r2SCAN+rVV10 shifted to the HSE06 gap gives C₁₁H₉ClN₂O₄ (P1̄, no. 2) a refractive index at 589 nm for light polarized at 16° to b of 1.64, a n(589 nm) nearly ⊥ bc of 2.05 and a n at 589 nm along the indicatrix axis 34° from the crystallographic c axis of 3.19.